Computed values

Q: What does DFT-r2SCAN give for a neutral Ge-site vacancy (VGe) (site 1 of 2) in ordered Hf0.5Ti0.5GeO4 in No. 44 (periodic cell with 24 atoms)?
A: The largest local magnetic moment (spin contribution) is 0.614 Bohr magnetons.

Q: What does PBEsol+D3(BJ) give for lithium hexafluoroantimonate in No. 148 (remark: doubtful: it includes the strain energy of another functional's geometry)?
A: The ΔEf is -2.56 eV/atom.

Q: What does DFT-HSE06 give for a neutral Te-on-Ag antisite defect (TeAg) in AgAlSiTe4 in No. 82 (periodic cell with 35 atoms)?
A: The calculated widest band gap in the vicinity of the Fermi level is 0.825 eV, the calculated energy separation between the highest filled and lowest empty states is 0.825 eV, the total spin magnetic moment of the cell is 1 Bohr magnetons and the largest local magnetic moment (spin contribution) is 0.358 Bohr magnetons.

Q: What does r²SCAN+rVV10 give for In substituting for Ga (InGa) in Fe5Ga in No. 12 (substituted fraction x = 1/4) (remark: doubtful: it includes the strain energy of another functional's geometry)?
A: The substitutional energy is 1.15 eV.